First-principles data

* In-Zn-O in the amorphous phase (In:Zn at. ratio 1:5), Zn atom (bonded to 4 O at 1.96 to 2.04 Å) (the higher in coupling of 2 such), defect-free, quenched sample 3: r2SCAN meta-GGA (remark: such values missed their lab check; a learned potential made the glass) QCC C_Q for Zn-67 17.1 MHz, electric field gradient asymmetry parameter 0.78
* Zr₂Al₂O₇ with an amorphous structure, one Ne atom, at one cell's lowest site, centred 2.14 Å from the nearest atom of the undisturbed glass, closest contact Ne to O 2.36 Å: PBE0-D3(BJ) on r²SCAN+rVV10 geometries (remark: not checked against measurements; a learned potential made the glass) insertion energy (from the gas phase, negative when bound) 1.06 eV
* abstraction reaction Ni(TMEDA)Cl₂ + OH -> Ni(CH₃N(CH₂)CH₂CH₂N(CH₃)CH₃)Cl₂ + H₂O (gas phase), tmeda: tetramethylethylenediamine: PBE0-D3(BJ)//ωB97X-D3(BJ) (ωB97X-V for some structures) (remark: the same calculation in ωB97M-V missed its lab check on activation energies; spin-contaminated) ΔH‡ (298 K, doublet path, vs. separated reactants) 12.7 kJ mol⁻¹
* rearranged form of bare β-Ga2O3(010), then modified (O replaced by 2 Cl: 0.7 per nm²), recoil ejection of GaCl from the surface, kick along the outward normal to the group GaCl as a whole with ligands that it shared with its neighbours, which has 3 Ga-O and 1 Cl-Ga bonds to the surface and whose Ga lies 0.93 Å below the highest atom, 1.37 nm² cell at 0 K, one trajectory after a recoil of 10.31 eV, the departing fragment being the kicked atoms with any ligands that hung on them, less any that have broken away: r²SCAN molecular dynamics perpendicular kinetic energy of the ejecting fragment, t = 148.15 fs 0.97 eV, perpendicular kinetic energy of the ejecting fragment, t = 193.15 fs 0.52 eV